{"compound": "an extra Br atom in amorphous Ti35Si22N43", "system": "in one cell, at the most stable site, with nearby atoms Ti 2.62, Ti 2.72, Ti 2.74 Å away", "method": "r2SCAN meta-GGA", "remark": "a most stable site has a host atom moved to another place, and a lower one may have been missed; a learned potential made the glass", "ν_min of the three Br modes (host fixed) [cm^-1]": 106, "frequency of the second-lowest of the three bromine vibrational modes with the host held fixed [cm^-1]": 128, "Br vib. freq. (highest of 3, fixed host) [cm^-1]": 169}